Crystal; Space group; System; Theory; Remark; Result
Pd3In2; P-3m1; -; LDA; doubtful: it includes the strain energy of another functional's geometry; formation energy per atom -0.37 eV atom⁻¹
MnCu4S5; I-4, no. 82; biaxially strained by +1% in the (001) plane; BEEF-vdW; -; calculated E_gap 0.00 eV
In2AsSb2P5; I-4m2, no. 119; -; PET-OMat-S (machine-learned potential); "doubtful: it relaxed to a cell whose proportions differ from the given one's by over 8%; without LO-TO splitting"; highest-frequency Γ mode without LO–TO splitting 284 cm^-1
MnFePd2Ni4; P4/mmm, no. 123; biaxially strained by +1% in the (001) plane; PBEsol; -; "DOS near E_F (about ±0.2 eV) 0.704 states/eV per atom; spin polarization ratio near the Fermi energy -39.44 %; largest atomic spin magnetic moment 3.447 Bohr magnetons; strain energy per atom 1.656 meV atom⁻¹; average in-plane stress (σ_xx + σ_yy)/2 (tensile > 0) 2.410 GPa"